DFT results

* NaCl-type neodymium mononitride: PBE0 (remark: 4f levels left out) calculated minimum direct band gap 1.30 eV
* Na3MoO4Cl in #129: RPBE calculated minimum direct band gap 4.33 eV
* Na2ZnSn2S6 in #43, on the r2SCAN+rVV10 structure: G0W0@r²SCAN calculated minimum direct band gap 3.41 eV [experiment: band gap = 2.71 eV (orthorhombic)]
* K4Ge(P2S6)2 in #15: DFT (PBEsol) calculated minimum direct band gap 2.10 eV
* SbF3 (antimony(III) fluoride) in #40: B3LYP calculated minimum direct band gap 6.50 eV
* wolframite-type indium orthotantalate, on the r2SCAN structure: HISS calculated minimum direct band gap 6.39 eV
* zinc-blende boron antimonide: RPBE calculated minimum direct band gap 2.31 eV
* BaEu2ZnO5 in #62: HSE06+D3 calculated minimum direct band gap 3.21 eV